DFT results

| Formula | Space group | System | Theory | Remark | Result |
|---|---|---|---|---|---|
| Hf0.75Zr0.25O2 (polar orthorhombic Pca2₁) doped with Sr on 3.12% of the cation sublattice and charge-balanced by vacancies on 1.56% of O sites | - | stress-free, one quasi-random Hf23Zr8SrO63 cell, single domain, axis 1 the long one and 3 along the polarization as counted from fluorite | r²SCAN | not checked against measurements | second-order elastic constant C11 361 GPa; second-order elastic constant C22 383 GPa; second-order elastic constant C33 382 GPa; second-order elastic constant C23 124 GPa; second-order elastic constant C13 107 GPa; second-order elastic constant C12 138 GPa |
| Σ3 (111)[1-10] symmetric tilt grain boundary in fcc Rh | - | pulled along its normal at 0 K with the lateral lattice held, 12-site bicrystal 2.7 Å across at its narrowest with boundaries 13 Å apart | GGA-PBEsol | not checked against measurements; too small to tell from the scatter between runs | change in the ideal tensile strength from the perfect crystal's (that being pulled the same way in its smallest cell) -5.2 % |
| one Cr atom on free-standing monolayer 1H-MoTe2 with one Te vacancy in the upper face | - | - | RPBE on r2SCAN+rVV10 geometries | the same calculation in r2SCAN+rVV10 missed its lab check | E_sheet + E_free atom − E_sheet+atom at the most stable site 2.51 eV; saddle-point energy for passing through, measured from the free-atom limit 0.26 eV; energy at the most stable site relative to an adatom on the pristine sheet -1.85 eV; energy difference between the penetration transition state and an adatom on the pristine sheet, positive if the transition state is higher 0.92 eV |
| H2S adsorbed on 4H-SiC(0001), with one OH on each top Si atom | - | coverage 1.02 per nm², intact | RPA@PBEsol//r2SCAN+rVV10 | not checked against measurements; an idealized termination | adsorbate binding energy Eb (more negative = stronger binding) -0.14 eV |
| m-Hf0.5Zr0.5O2 (011) slab in vacuum (P21/c, 8 cation layers) | - | Hf and Zr in alternate planes, with 3 × (O replaced by NH) on each face per 38 Å² cell | r2SCAN+rVV10 | not checked against measurements; sensitive to the arrangement of H | average cation–NH bond length for NH coordinated to 3 cations on the lower-vacuum-level face 2.30 Å; mean net charge per NH from Bader analysis (bound to 3 cations, lower-vacuum-level face) -1.25 e; average cation–NH2 bond length for NH2 coordinated to 2 cations on the lower-vacuum-level face 2.31 Å; mean net charge per NH2 from Bader analysis (bound to 2 cations, lower-vacuum-level face) -0.63 e; ⟨dM–O⟩ for μ_3-O at the lower-E_vac surface 2.12 Å; average Bader charge QB of oxygen with 3 neighbouring cations at the face where the vacuum level is lower -1.33 e |
| pristine (0001) facet of hexagonal-phase La2O3 | - | O atom (in C2H3O2; bonded to C, and to 2 La of the surface; one of 2 alike) of reacted acetic acid (split into C2H3O2 (on La) and H (on O)), coverage 0.83 per nm² | PBEsol ΔSCF on r2SCAN+rVV10 geometries | its lab check passed, but had no case like this; other products may be lower; a little less sure, as it converged slowly | O 1s XPS peak position on a binding-energy scale zeroed at the adsorbate-free surface's vacuum level and calibrated with one measured line 536.35 eV |
| hexagonal Ru | P6_3/mmc | mode I cleavage on (10-11), cut between atomic planes 1.71 Å apart | RPBE on rescaled r2SCAN geometries | not checked against measurements | ideal work of separation to form two surfaces relaxed with (1×1) periodicity 5.39 J m⁻²; unrelaxed cleavage energy (total for both faces) 5.60 J m⁻²; peak cohesive stress in unrelaxed cleavage, approximated by the stress at r2SCAN's peak-stress opening 40.3 GPa |
| gaseous AlCp | - | - | PBE0-D3(BJ) | - | distance from the Al center to the coordinated C atom 2.342 Å; IAO partial charge of the central Al atom 0.29 e; atoms-in-molecules (AIM) charge of the central Al 0.79 e |